Calculated properties

orthorhombic Fr2NaGaCl3F3 [Fmm2, No. 42] | r²SCAN+D3(BJ)-ATM | E_form -2.44 eV/atom
Bi3FeO [Pm-3m], on the lattice of Bi3GaO | PBEsol+DMFT | largest long-lived d-shell local moment in the paramagnetic state 2.855 μB | largest unscreened (instantaneous) d-shell local moment 2.922 μB
monoclinic LaYTl2Te4 [P2/m, No. 10] | r²SCAN+SOC | hole effective mass (harmonic mean over directions) 0.237 m_e
orthorhombic Ti2CuAl [Amm2, No. 38] | r²SCAN+SOC | electronic DOS in a window of about ±0.2 eV centered on the Fermi energy 1.088 states/eV per atom | mean magnitude of the group velocity on the Fermi surface 2.202 10⁵ m/s
GeS2 [Ibam], on the lattice of SiS2 | rVV10 | calculated min. direct gap 1.629 eV
rhombohedral Ta2PtAl3 [R-3m, No. 166] | AM05 (remark: doubtful: it includes the strain energy of another functional's geometry) | E_form -0.59 eV/atom
HfAlSi [P-62m] | r²SCAN | electronic DOS in a window of about ±0.2 eV centered on the Fermi energy 0.577 states/eV per atom
tetragonal TiAu4 [I4/m, No. 87], +1.6% (110) biaxial strain | GGA-PBEsol | lowest ω_opt(Γ) (< 0 if imaginary) 70.75 cm-1
monoclinic Mg4ZnHgO6 [C2/m, No. 12] | HSE (remark: doubtful: the cell and its end members may not have kept one structure) | mixing energy relative to Mg5HgO6 and Zn5HgO6 in the C2/m structure -3.048 meV/atom
LiNbO3-type ZnTiO3 [R3c], -1.5% uniaxial strain along [0001] | GGA-PBEsol | static dielectric constant κ 39.1; vs lab value: unstrained ZnTiO3 (R-3): static permittivity 19 (microwave dielectric resonator)
LaAu4 [I4/mmm] | HSE | mean atomic volume 21.8 Å3/atom
hexagonal Ti6TaSiC4 [P-6m2, No. 187] | DFT-LDA | electronic DOS in a window of about ±0.4 eV centered on the Fermi energy 0.438 states/eV per atom
hexagonal InGa [P-6m2, No. 187] | TPSS | mean atomic volume 22.6 Å3/atom
cubic AgBC4N4 [P-43m, No. 215] | r²SCAN | lowest ω_opt(Γ) (< 0 if imaginary) 38.29 cm-1 | ⟨ε_∞⟩ 2.436 | n_∞ (orientational average) 1.561 | Δn (n_e − n_o) 0.000
AuPbAs [P3m1], on the lattice of AuSbAs | HSE (remark: doubtful) | mean magnitude of the group velocity on the Fermi surface 10.96 10⁵ m/s
hexagonal TeAsBr [P6_3mc, No. 186] | rVV10 | m_e* 0.27 m_e